Simulation summary

According to DFT-r2SCAN, a F interstitial defect complexed with N on a lattice site in Si (charge 0, C1 but nearly Cs symmetry, local vibrational mode: the highest of 3, mainly a stretch of Si-F) has an isotope shift of the harmonic wavenumber (¹⁵N in place of ¹⁴N at the defect's N) of -0.6 cm-1 and an isotope shift of the harmonic wavenumber (³⁰Si in place of ²⁸Si at a Si 1.61 Å from the defect's F) of -9.4 cm-1. According to DFT-r2SCAN, interstitial O complexed with a substitutional C impurity at the Al site in alpha-Al2O3 (charge +2, C1 symmetry, local vibrational mode: the 5th highest of 5) (remark: its lab check passed, but had no case like this; may lie within the host's longitudinal optical band) has an isotope shift of the harmonic wavenumber (¹⁸O in place of ¹⁶O at the defect's O) of -8.4 cm-1. At the DFT-r2SCAN level, interstitial H in 2H-MoS2 (space group P63/mmc) (2H polytype, at the measured lattice, charge 0, Cs symmetry, local vibrational mode: the highest of 3, mainly a stretch of S-H) shows an isotope shift of the harmonic wavenumber (D in place of the defect's H) of -592.7 cm-1, a harmonic H/D wavenumber ratio (D in place of the defect's H) of 1.396 and an isotope shift of the harmonic wavenumber (³⁴S in place of ³²S at an S 1.40 Å from the defect's H) of -1.5 cm-1. At the DFT-r2SCAN level, a substitutional F impurity at the O site complexed with a substitutional C impurity at the O site in monoclinic HfO2 (charge +2, at a 3-fold site of O, C1 symmetry, local vibrational mode: the only one, mainly a stretch of O-C) (remark: its lab check passed, but had no case like this) shows an isotope shift of the harmonic wavenumber (¹³C in place of ¹²C at the defect's C) of -24.5 cm-1 and an isotope shift of the harmonic wavenumber (¹⁸O in place of ¹⁶O at an O 1.46 Å from the defect's C) of -12.9 cm-1. At the DFT-r2SCAN level, a H interstitial defect complexed with a substitutional C impurity at the O site in bixbyite In2O3 (space group Ia-3, #206) (charge +1, C1 symmetry, local vibrational mode: the 3rd highest of 6, a bend or wag of H across its bond to C) shows an isotope shift of the harmonic wavenumber (¹³C in place of ¹²C at the defect's C) of -0.9 cm-1 and an isotope shift of the harmonic wavenumber (¹⁸O in place of ¹⁶O at an O 1.49 Å from the defect's C) of -1.2 cm-1. At the DFT-r2SCAN level, a H interstitial defect complexed with Si on the Hf site in zircon-type HfSiO4 (charge -1, C1 symmetry, local vibrational mode: the 2nd highest of 4, a bend or wag of H across its bond to Si, in a phonon gap) (remark: its lab check passed, but had no case like this) shows an isotope shift of the harmonic wavenumber (³⁰Si in place of ²⁸Si at the defect's Si) of -0.6 cm-1 and an isotope shift of the harmonic wavenumber (¹⁸O in place of ¹⁶O at an O 1.67 Å from the defect's Si) of -6.0 cm-1. At the DFT-r2SCAN level, C on Si's site next to Mg on Si's site in β-Si3N4 (space group P63/m) (charge -2, C1 symmetry, local vibrational mode: the highest of 3 found about its light atoms, mainly a stretch of N-C) (remark: further local modes may be missing) shows an isotope shift of the harmonic wavenumber (¹³C in place of ¹²C at the defect's C) of -32.0 cm-1 and an isotope shift of the harmonic wavenumber (¹⁵N in place of ¹⁴N at an N 1.32 Å from the defect's C) of -16.6 cm-1. At the DFT-r2SCAN level, interstitial C in 4H-SiC (space group P63mc) (4H polytype, charge 0, Cs symmetry, local vibrational mode: the 3rd highest of 4, mostly of atoms other than the defect's C) (remark: the ground state's spin is unsure) shows an isotope shift of the harmonic wavenumber (¹³C in place of ¹²C at a C 1.36 Å from the defect's C) of -30.6 cm-1. According to DFT-r2SCAN, P on N's site next to interstitial H in wurtzite GaN (space group P63mc) (charge +1, Cs symmetry, local vibrational mode: the 4th highest of 6 found about its light atoms, in a phonon gap) (remark: its lab check passed, but had no case like this; the structure may be metastable in r2SCAN) has an isotope shift of the harmonic wavenumber (D in place of the defect's H) of -91.3 cm-1, a harmonic H/D wavenumber ratio (D in place of the defect's H) of 1.220 and an isotope shift of the harmonic wavenumber (¹⁵N in place of ¹⁴N at an N 1.02 Å from the defect's H) of -6.3 cm-1. According to DFT-r2SCAN, a B interstitial defect in zinc-blende SiGe (space group F-43m, #216) (an ordered alloy, charge -1, Cs symmetry, local vibrational mode: the highest of 5 found about its light atoms) (remark: the defect has a further local mode, which wasn't calculated; may depend on the cell's size and k-points) has an isotope shift of the harmonic wavenumber (¹⁰B in place of ¹¹B at the defect's B) of 27.9 cm-1 and an isotope shift of the harmonic wavenumber (³⁰Si in place of ²⁸Si at a Si 2.06 Å from the defect's B) of -1.6 cm-1. At the DFT-r2SCAN level, a H interstitial defect complexed with a substitutional Si impurity at the Zr site in monoclinic ZrO2 (space group P21/c, #14) (charge -1, C1 symmetry, local vibrational mode: the highest of 6, mainly a stretch of Si-H) shows an isotope shift of the harmonic wavenumber (D in place of the defect's H) of -758.4 cm-1, a harmonic H/D wavenumber ratio (D in place of the defect's H) of 1.391 and an isotope shift of the harmonic wavenumber (³⁰Si in place of ²⁸Si at the defect's Si) of -2.9 cm-1. At the DFT-r2SCAN level, a H interstitial defect in alpha-quartz SiO2 (space group P3221, #154) (charge +1, C1 symmetry, local vibrational mode: the highest of 2, mainly a stretch of O-H) (remark: may depend on the cell's size and k-points; rough, as the stretch pulls hard on its neighbours) shows an isotope shift of the harmonic wavenumber (D in place of the defect's H) of -861.4 cm-1, a harmonic H/D wavenumber ratio (D in place of the defect's H) of 1.371 and an isotope shift of the harmonic wavenumber (¹⁸O in place of ¹⁶O at an O 1.00 Å from the defect's H) of -10.8 cm-1.